Computed values

Task: estimate the HLE17 result for CuMoO4-III in P-1, triclinic (under biaxial strain of -4.5% in the (010) plane) (remark: not the ground state).
Answer: calculated energy gap 0.37 eV

Task: estimate the DFT (PBEsol) result for rhombohedral Al7P4As3 in R3m, rhombohedral.
Answer: enthalpy of formation -0.51 eV atom⁻¹